acetone adsorbed on bare β-Mo2N(001), coverage 0.69 per nm², intact | vdW-DF2 (remark: the surface is metastable, as it has a lower form) | shortest O-Mo bond length between adsorbate and surface 2.19 angstrom
OSiO adsorbed on Mo(110) | rev-vdW-DF2 | minimum adsorbate–surface O–Mo distance 2.12 angstrom | minimum adsorbate–surface Si–Mo distance 2.77 angstrom | r_max(O–Si), adsorbate-internal bonds 1.79 angstrom